DFT results

1. Al1 Na1 O6 Pb2 in R3, neutral vacancy on the Pb sublattice (V$_\text{Pb}$) (site 1 of 2), 40-atom simulation cell: LDA calculated max. energy gap near E$_F$ 0.388 eV, calculated highest occupied to lowest unoccupied eigenvalue gap 0.000 eV
2. Cd1 Cs1 N3 O6 in R3, S replacing N (S$_\text{N}$), 16.7% S-doped: DSH calculated max. energy gap near E$_F$ 4.461 eV, calculated highest occupied to lowest unoccupied eigenvalue gap 4.461 eV, total spin magnetic moment of the cell 1 μ_B, largest atomic spin magnetic moment 0.200 μ_B
3. Cr2 Ge1 S2 Se4 V1 in P1: PBEsol cell volume per atom 18.9 Å3/atom
4. (11$\bar{2}$0)-oriented Hg1 Mg2 S4 Zn1 surface in P3m1, 8.0 Å thick film: HSE06 surface formation energy 0.41 J m-2
5. Hf3 Se2, neutral vacancy on the Hf sublattice (V$_\text{Hf}$) (8-fold site) in a sheet, in the hafnium-rich limit, using a cell of 20 atoms: HSE06 (remark: doubtful: it includes the strain energy of another functional's geometry) ΔE$_f$ 1.87 eV
6. (0001)-oriented Fe surface in R$\bar{3}$m, 19.3 Å thick film: AM05 vacuum work function 5.09 eV; vs measured: Fe (Im-3m): work function 4.4 eV (photoelectric)
7. K1 Mo3 Te3 in P6$_3$/m: r2SCAN bulk modulus B$_0$ 30 GPa
8. PbAl2TiO6 in C2/c, neutral Ti vacancy, 40-atom cell, from the pure elements: PBEsol ΔE$_f$ 11.76 eV
9. (010)-oriented wurtzite-stannite Cu$_2$CdGeSe$_4$ surface, 13.7 Å thick film: HISS E$_{vac}$ − E$_{CBM}$ 4.53 eV
10. (001)-oriented Cs1 F2 Tl1 surface in C2/m, 10.8 Å thick film: mTASK IP 5.45 eV
11. (001)-oriented ordered Cs$_{0.5}$Li$_{0.5}$I surface in Immm, 8.6 Å thick film: r2SCAN IP 5.87 eV
12. (001)-oriented beta-Mn-type Mo$_3$Al$_2$C surface, 6.8 Å thick film: rMS-RPBEl (remark: doubtful: it includes the strain energy of another functional's geometry) surface formation energy 2.45 J m-2